Calculated properties

H atom adsorbed on Mo(321) at a (CH3)3CN precoverage of 3.0 nm⁻², slab area 1.67 × 10⁻¹⁴ cm² per cell
functional: rev-vdW-DF2
remark: the layer has a lower arrangement that the search missed; the search may have missed a lower arrangement of the layer
net charge of the adsorbed species by Bader analysis: -0.44 e
adsorption-induced work function shift Δφ: 0.04 eV
highest adsorbate normal-mode frequency (harmonic approximation): 1357 cm^-1

Al(CH3)2Cl_ad on the IrAl(110) facet terminated by both Al and Ir and already bearing PF3 at a surface density of 2.9 nm⁻², slab area 1.02 × 10⁻¹⁴ cm² per cell
functional: rev-vdW-DF2
remark: a bond is so stretched that an adsorbate may be little more than its pieces; it may split as it lands
net charge of the adsorbed species by Bader analysis: 0.42 e
adsorption-induced work function shift Δφ: -0.10 eV
highest adsorbate normal-mode frequency (harmonic approximation): 3058 cm^-1

Rh(EtCp)(cod) adsorbed on Rh(111) precovered with 5.7 NH per nm², 1.57 nm² cell, cod: 1,5-cyclooctadiene
functional: rev-vdW-DF2
net charge of the adsorbed species by Bader analysis: -0.02 e
adsorption-induced work function shift Δφ: -0.05 eV
highest adsorbate normal-mode frequency (harmonic approximation): 3141 cm^-1

AlMe2(OiPr) adsorbed on bare Cu2O(111), coverage 0.81 per nm², intact
functional: r²SCAN+rVV10
remark: at best metastable, as a reacted form is lower in r2SCAN+rVV10
net charge of the adsorbed species by Bader partitioning: 0.12 e
vacuum level shift upon adsorption: -0.14 eV

Cl on IrSi(011) (b < a < c), Si-terminated and precovered with 10.2 P adatoms/nm², slab area 1.57 × 10⁻¹⁴ cm² per cell
functional: rev-vdW-DF2
remark: the surface itself rearranges; the layer rearranges into a higher form than its reference, and a lower one may exist; an adsorbed state may be short-lived
net charge of the adsorbed species by Bader analysis: -0.50 e
adsorption-induced work function shift Δφ: 0.16 eV
highest adsorbate normal-mode frequency (harmonic approximation): 285 cm^-1

H atom on ethylbenzene-precovered Ru(10-15), 2.4 PhEt per nm², 1.69 nm² cell, PhEt: ethylbenzene
functional: rev-vdW-DF2
net charge of the adsorbed species by Bader analysis: -0.23 e
adsorption-induced work function shift Δφ: 0.05 eV
highest adsorbate normal-mode frequency (harmonic approximation): 1378 cm^-1

atomic Si adsorbed on Ru/Si-terminated CsCl-type RuSi(110) precovered with 6.2 C per nm², slab area 0.97 × 10⁻¹⁴ cm² per cell
functional: rev-vdW-DF2
remark: the surface itself rearranges; may include a further rebuilding of the surface
net charge of the adsorbed species by Bader analysis: 0.15 e
adsorption-induced work function shift Δφ: 0.00 eV
highest adsorbate normal-mode frequency (harmonic approximation): 303 cm^-1

SiH3(NMe2) adsorbed on fluorinated wurtzite ZnO(0001), with 5.6 bridging F per nm², undissociated, 0.92 molecules/nm²
functional: r²SCAN+rVV10
remark: the slab has an unscreened polarization field; a bond of the surface opens
net charge of the adsorbed species by Bader partitioning: 0.35 e
vacuum level shift upon adsorption: -0.49 eV

CH2C/Ir(100)
functional: rev-vdW-DF2
net charge of the adsorbed species by Bader analysis: -0.39 e
adsorption-induced work function change at a coverage of one adsorbate per 1.19 nm²: -0.32 eV
highest adsorbate normal-mode frequency (harmonic approximation): 3075 cm^-1

Si3H8 adsorbed on Ni/Si-terminated NiSi(111) precovered with 1.9 Me-amd per nm², 1.54 nm² cell, Me-amd: N,N'-dimethylacetamidinate
functional: rev-vdW-DF2
remark: the layer rearranges into a higher form than its reference, and a lower one may exist; an adsorbed state may be short-lived; it may split as it lands; the search may have missed a lower arrangement of the layer
net charge of the adsorbed species by Bader analysis: -0.13 e
adsorption-induced work function shift Δφ: -0.17 eV
highest adsorbate normal-mode frequency (harmonic approximation): 2176 cm^-1

AlH(CH3)2 adsorbed on Al-terminated RuAl(100) with 3.1 Cp groups per nm² adsorbed beforehand, slab area 1.61 × 10⁻¹⁴ cm² per cell
functional: rev-vdW-DF2
remark: an adsorbed state may be short-lived
net charge of the adsorbed species by Bader analysis: -0.05 e
adsorption-induced work function shift Δφ: -0.02 eV
highest adsorbate normal-mode frequency (harmonic approximation): 3014 cm^-1

BCl3 adsorbed on Si(111), with one F on each top Si atom, coverage 0.87 per nm², intact
functional: r²SCAN+rVV10
remark: an idealized termination; at best metastable, as a reacted form is lower in r2SCAN+rVV10
net charge of the adsorbed species by Bader partitioning: 0.02 e
vacuum level shift upon adsorption: -0.01 eV

Al(CH3)2ClF on Al-terminated ZrAl3(110) with the ZrAl₃-type (D0₂₃) structure
functional: rev-vdW-DF2
net charge of the adsorbed species by Bader analysis: -0.98 e
adsorption-induced work function change at a coverage of one adsorbate per 1.47 nm²: 0.13 eV
highest adsorbate normal-mode frequency (harmonic approximation): 3009 cm^-1

CH3 adsorbed on Al-terminated θ-CuAl2(001) precovered with 2.2 hfac per nm², 1.83 nm² cell, hfac: hexafluoroacetylacetonate
functional: rev-vdW-DF2
remark: the surface itself rearranges; the layer rearranges into a lower form than its reference; the search may have missed a lower arrangement of the layer
net charge of the adsorbed species by Bader analysis: -0.66 e
adsorption-induced work function shift Δφ: 0.00 eV
highest adsorbate normal-mode frequency (harmonic approximation): 3042 cm^-1

CH_ad on the CoAl(110) facet terminated by both Al and Co and already bearing AlCl at a surface density of 4.4 nm⁻², slab area 0.91 × 10⁻¹⁴ cm² per cell
functional: rev-vdW-DF2
net charge of the adsorbed species by Bader analysis: -0.85 e
adsorption-induced work function shift Δφ: -0.14 eV
highest adsorbate normal-mode frequency (harmonic approximation): 2973 cm^-1

W(CO)6 on pristine rutile-type TiO2(110), undissociated, 0.87 molecules/nm²
functional: r²SCAN+rVV10
net charge of the adsorbed species by Bader partitioning: 0.03 e
vacuum level shift upon adsorption: -0.71 eV

SiH4 adsorbed on the N(CH3)2-precovered Si-terminated TaSi2(10-12) surface (3.9 N(CH3)2/nm²), slab area 1.53 × 10⁻¹⁴ cm² per cell
functional: rev-vdW-DF2
remark: the layer rearranges into a higher form than its reference, and a lower one may exist
net charge of the adsorbed species by Bader analysis: -0.60 e
adsorption-induced work function shift Δφ: 0.14 eV
highest adsorbate normal-mode frequency (harmonic approximation): 2202 cm^-1

RuCp2 adsorbed on bare 4H-SiC(11-20), undissociated, 0.93 molecules/nm²
functional: r²SCAN+rVV10
remark: partly dissociated, with a bond stretched by over 18%
net charge of the adsorbed species by Bader partitioning: -0.51 e
vacuum level shift upon adsorption: -1.40 eV

ZnEt2 adsorbed on bare tetragonal SrTiO3(001), SrO-ended, undissociated, 0.83 molecules/nm²
functional: r²SCAN+rVV10
remark: the real surface's reconstruction is left out
net charge of the adsorbed species by Bader partitioning: -0.17 e
vacuum level shift upon adsorption: 0.67 eV

EtSH adsorbed on hydroxylated monoclinic ZrO2(001), with 7.5 bridging OH per nm², undissociated, 0.93 molecules/nm²
functional: r²SCAN+rVV10
net charge of the adsorbed species by Bader partitioning: 0.07 e
vacuum level shift upon adsorption: -0.62 eV

Ti(NH3)CpCl adsorbed on N/Ti-terminated TiN(100)
functional: rev-vdW-DF2
net charge of the adsorbed species by Bader analysis: 0.11 e
adsorption-induced work function change at a coverage of one adsorbate per 1.07 nm²: -0.21 eV
highest adsorbate normal-mode frequency (harmonic approximation): 3416 cm^-1

CoCl_ad on the CoSi(100) facet terminated by both Co and Si and already bearing N(CH3)2 at a surface density of 3.4 nm⁻², slab area 1.17 × 10⁻¹⁴ cm² per cell
functional: rev-vdW-DF2
net charge of the adsorbed species by Bader analysis: -0.43 e
adsorption-induced work function shift Δφ: 0.27 eV
highest adsorbate normal-mode frequency (harmonic approximation): 323 cm^-1

acetylacetone (enol) adsorbed on bare diamond(100), with symmetric dimers (2×1), undissociated, 0.99 molecules/nm²
functional: r²SCAN+rVV10
remark: at best metastable, as a reacted form is lower in r2SCAN+rVV10
net charge of the adsorbed species by Bader partitioning: -0.36 e
vacuum level shift upon adsorption: -0.55 eV

RhCl(CO)2 adsorbed on Si-terminated MnP-type RhSi(011) (axes b < a < c) precovered with 20.2 Rh per nm², 1.58 nm² cell
functional: rev-vdW-DF2
remark: the surface itself rearranges; an adsorbed state may be short-lived; it may split as it lands
net charge of the adsorbed species by Bader analysis: -0.75 e
adsorption-induced work function shift Δφ: 0.49 eV
highest adsorbate normal-mode frequency (harmonic approximation): 1812 cm^-1

Si2Cl6/(CH3)3CN-covered tetragonal MoSi2(112) (Si-terminated, 2.4 (CH3)3CN/nm²), slab area 1.65 × 10⁻¹⁴ cm² per cell
functional: rev-vdW-DF2
net charge of the adsorbed species by Bader analysis: -0.03 e
adsorption-induced work function shift Δφ: 0.10 eV
highest adsorbate normal-mode frequency (harmonic approximation): 589 cm^-1

Al(CH3CH(CH2)CH3)3 adsorbed on Al/Sc-terminated Al3Sc(111) precovered with 15.3 Al per nm², 2.03 nm² cell
functional: rev-vdW-DF2
remark: the surface itself rearranges; an adsorbed state may be short-lived
net charge of the adsorbed species by Bader analysis: -0.36 e
adsorption-induced work function shift Δφ: -0.17 eV
highest adsorbate normal-mode frequency (harmonic approximation): 3002 cm^-1